1. Ba2SrPd9 (C2/m), neutral Pd interstitial, 36-atom cell: GGA-PBEsol (remark: doubtful: it relaxed to a cell whose proportions differ from the given one's by over 8%) DOS within ~0.4 eV of EF 0.674 states/eV per atom
2. monoclinic AgGeP3Si (Cm, #8): MS-B86bl DOS within ~0.2 eV of EF 0.053 states/eV per atom
3. tetragonal strontium gold arsenide (SrAuAs) (I41md, #109), (110) slab, d_slab = 4.6 Å: GGA-PBEsol specific surface energy 0.70 J/m^2
4. monoclinic gold indium telluride (AuInTe2) (P21, #4), Sb_Te defect (4-fold site), 1 out of 16: vdW-DF3-opt2 (remark: doubtful: it includes the strain energy of another functional's geometry) substitutional energy 0.58 eV
5. eitelite C2MgNa2O6, neutral v_Mg defect, simulation box of 44 atoms: TPSS calculated widest gap in the density of states around EF 4.808 eV, calculated highest occupied to lowest unoccupied eigenvalue gap 0.000 eV
6. tetragonal intermetallic Pd4Au3Sn(100) surface (I4/mmm, #139), d_slab = 4.2 Å: r2SCAN meta-GGA (remark: doubtful) DOS within ~0.2 eV of EF 0.528 states/eV per atom
7. Na2AuCoO4 (Amm2), neutral O interstitial, 32-atom cell, from the pure elements: r²SCAN+rVV10 (remark: not the ground state; doubtful) defect formation enthalpy ΔHf 0.34 eV
8. cubic intermetallic WCr4Ga (F-43m, #216), Pb_Ga defect, 1 out of 4: WC DOS within ~0.4 eV of EF 0.815 states/eV per atom
9. tetragonal intermetallic Ca2MgGa3Al4 (P-4m2, #115), neutral Mg_Ca defect, simulation box of 30 atoms: HSE06 hybrid DFT DOS within ~0.4 eV of EF 0.232 states/eV per atom
10. rhombohedral Ga2S2Te (R-3m, #166), two-dimensional (2D) nanosheet, layer count 2: DFT-LDA cleavage energy 0.24 J/m^2
11. Hf2S3Se, two-dimensional (2D) nanosheet: r²SCAN+rVV10 EA 5.03 eV
12. monoclinic gallium aluminum arsenide (Ga2Al3As5) (Cm, #8): HSE06 hybrid DFT calculated widest gap in the density of states around EF 2.071 eV, calculated highest occupied to lowest unoccupied eigenvalue gap 2.071 eV
13. PbPoMnO6 (P312), neutral O vacancy, 27-atom cell: HSE06 hybrid DFT calculated widest gap in the density of states around EF 1.346 eV, calculated highest occupied to lowest unoccupied eigenvalue gap 1.346 eV, cell spin magnetic moment 7 μB, maximum site-projected spin moment 2.955 μB
14. tetragonal intermetallic RuSn2 (I4/mcm, #140), Pt_Sn defect, 1 out of 16: OFR2 DOS within ~0.4 eV of EF 0.652 states/eV per atom
15. orthorhombic intermetallic Ag4Al3(100) surface (Immm, #71), d_slab = 4.6 Å: HSE06 hybrid DFT calculated band-gap energy 0.00 eV
16. rhombohedral AsIn7P6 (R3m, #160), Pb_In defect (site 2 of 7), 1 out of 21: HSE06 hybrid DFT calculated highest occupied to lowest unoccupied eigenvalue gap 0.000 eV
17. orthorhombic barium gold copper arsenide (Ba2Au3CuAs4) (C222, #21), P_As defect (site 3 of 3), 1 out of 12: r2SCAN meta-GGA substitutional energy 0.05 eV
18. triclinic intermetallic Ag4Al5(100) surface (P-1, #2), d_slab = 8.1 Å: HSEsol (remark: doubtful) DOS within ~0.2 eV of EF 0.333 states/eV per atom
19. SrCuGe2 (P21/m): GAM DOS within ~0.4 eV of EF 0.368 states/eV per atom
20. Cd5HgSSe5 (R3), Mg substituting for Cd (site 2 of 3), 1 in 10: GGA-PBEsol calculated widest gap in the density of states around EF 0.449 eV, calculated highest occupied to lowest unoccupied eigenvalue gap 0.449 eV
21. rhombohedral scandium indium oxide (Sc3InO) (R-3m, #166), N_O defect, 1 out of 7: MACE-MPA-0 (machine-learned potential) substitutional energy 1.93 eV
22. güggenite (Cu2MgO3), F_O defect (4-fold site), 1 out of 24: r2SCAN meta-GGA unit-cell parameter a 4.020 angstrom, unit cell dimension b 9.426 angstrom, c-axis length 3.171 angstrom, average distance from the dopant site to its 4 nearest neighbors 2.086 angstrom, relative variation of the volume per atom 0.542 %
23. monoclinic B2S4Sr (P2/m, #10): SCAN+rVV10 calculated widest gap in the density of states around EF 2.701 eV, calculated highest occupied to lowest unoccupied eigenvalue gap 2.701 eV
24. Hf3Ti5C2N4 (P1): BEEF-vdW DOS within ~0.4 eV of EF 0.369 states/eV per atom
25. monoclinic intermetallic Y3Ag2Al7 (C2/m, #12), Cd_Al defect (6-fold site), 1 out of 21: DFT-LDA DOS within ~0.4 eV of EF 0.399 states/eV per atom
26. BeCu (Pm-3m), Si substituting for Be, 1 in 16: r2SCAN meta-GGA unit-cell parameter a 2.688 angstrom, average distance from the dopant site to its 8 nearest neighbors 2.373 angstrom, relative variation of the volume per atom 1.553 %
27. tetragonal intermetallic LaAu2Ag2(100) surface (I4/mmm, #139), d_slab = 6.0 Å: DFT-LDA vacuum work function 3.93 eV
28. tetragonal BrCl5Cs2Ru (I4mm, #107): r2SCAN meta-GGA unit-cell parameter a 7.362 angstrom, c-axis length 10.28 angstrom
29. rhombohedral intermetallic BaCa3Ir (R-3m, #166), K_Ba defect, 1 out of 7: r2SCAN meta-GGA unit-cell parameter a 8.040 angstrom, c-axis length 9.846 angstrom, average distance from the dopant site to its 12 nearest neighbors 4.007 angstrom, relative variation of the volume per atom 0.111 %
30. hexagonal As3BrCa2O12Pb3 (P63/m, #176): r2SCAN meta-GGA ΔHf -1.90 eV atom⁻¹
31. orthorhombic niobium nickel silicide (NbNiSi) (Imma, #74), neutral v_Nb defect, simulation box of 36 atoms: HSE06 hybrid DFT DOS within ~0.4 eV of EF 0.456 states/eV per atom
32. rhombohedral hafnium zinc nitride (Hf2ZnN) (R-3m, #166): r²SCAN+SOC (remark: doubtful: it includes the strain energy of another functional's geometry) ΔHf -1.05 eV atom⁻¹